[PBEsol] Al3Sc intermetallic [#221], Pd randomly substituted for Al, concentration 16% on the aluminum sublattice, 12.0 per 100 sites overall: d_min(Pd–Pd) = 2.85 angstrom, d_min(Pd–Sc) = 2.74 angstrom, d_min(Pd–Al) = 2.65 angstrom, d_min(Sc–Sc) = 3.85 angstrom, d_min(Sc–Al) = 2.78 angstrom, d_min(Al–Al) = 2.72 angstrom